Within r2SCAN meta-GGA, Se incorporated on the Cl sublattice (SeCl) in PdRb2F2Cl2 in Cmmm (1 of 8 replaced) is found to have a theoretical largest Eg near the Fermi energy of 0.684 eV and a theoretical energy separation between the highest filled and lowest empty states of 0.684 eV. Within DFT (PBEsol), Sn2SrCs2S4 in C2/m is found to have a theoretical largest Eg near the Fermi energy of 0.869 eV and a theoretical energy separation between the highest filled and lowest empty states of 0.869 eV. Within r2SCAN+D3(BJ), O incorporated on the F sublattice (OF) in PtS4F in P-1 (1 of 4 replaced) (remark: doubtful) is found to have a theoretical largest Eg near the Fermi energy of 0.366 eV. The neutral Cs self-interstitial (Cs_i) in CdCs3Cl5 in I4/mcm (36-atom host supercell) was studied in PBE0-1/3, where its theoretical largest Eg near the Fermi energy equals 3.321 eV, its theoretical energy separation between the highest filled and lowest empty states equals 2.572 eV, its net spin magnetisation per cell equals 1 Bohr magnetons and its maximum local spin moment equals 0.283 Bohr magnetons.